Computed values

Crystal & Symmetry & Case & Functional & Remark & Result \\
\hline
V$_{2}$CdBr$_{6}$ & C2/m & nanosheet, 2-layer slab & rVV10 & not the ground state & electron affinity 4.02 eV \\
LiTaCoAl & F-43m & neutral Ta monovacancy, simulation box of 32 atoms & rev-vdW-DF2 & - & calculated widest gap near the Fermi level 0.754 eV; calculated gap between filled and empty levels 0.000 eV \\
BiInSb2Se6 & Cm & sheet, 1 layer & r²SCAN+D3(BJ) & - & hole mass (harmonic mean over directions) 0.820 m_e \\
SrRh6As4 & P-6m2 & Sb substituting for As (9-fold site), 1 in 12 & mBEEF & doubtful: it includes the strain energy of another functional's geometry & substitution energy 0.35 eV \\
CaTi$_{2}$Ir$_{2}$ & I4/mmm & neutral Ca-on-Ti antisite defect, simulation box of 25 atoms & DFT-PBEsol & - & density of states within about 0.4 eV of the Fermi level 0.688 states/eV per atom \\
Mo$_{3}$PdSe$_{8}$ & R-3 & - & DFT-PBEsol & - & formation energy -0.26 eV/atom \\
Cu$_{2}$Ti$_{3}$CrS$_{8}$ & R-3m & - & r²SCAN+rVV10 & not the ground state & density of states within about 0.4 eV of the Fermi level 0.372 states/eV per atom; largest spin moment on one atom 2.800 μB \\
PbCdSnS$_{3}$ & P3m1 & (11-20) surface, film 4.0 angstroms in thickness & DFT (r2SCAN) & - & calculated smallest direct gap 2.302 eV \\
Pt5Al & P-62m & (10-10) surface, 16.6 Å film & r²SCAN+SOC & - & calculated band gap 0.00 eV \\
USi & Pnma & (010) surface, 7.0 Å film & DFT (r2SCAN) & - & net magnetic moment 0.91 μB/atom \\
FePdNi & I4mm & (100) surface, film 6.5 angstroms in thickness & DFT (LDA) & - & net magnetic moment 1.34 μB/atom \\
HfZr3VN5 & I4mm & (110) surface, 6.7 Å film & DFT-PBEsol & not the ground state & surface energy 1.47 J/m2 \\
ScSeS & P-1 & (100) surface, film 14.9 angstroms in thickness & hybrid DFT (HSE06) & - & ionization energy 5.07 eV \\
Cs2In2As2O & C2/m & - & DFT-PBEsol & - & bulk modulus 27 GPa \\
MgBiO$_{3}$ & R-3 & (11-20) surface, film 5.6 angstroms in thickness & hybrid DFT (HSE06) & - & calculated band gap 3.04 eV \\
M-gadolinium niobate & - & C dopant on an O site (3-fold site), on 1 of 16 sublattice sites & DD-RSH-CAM & - & net spin moment of the cell 30 μB; largest spin moment on one atom 7.011 μB \\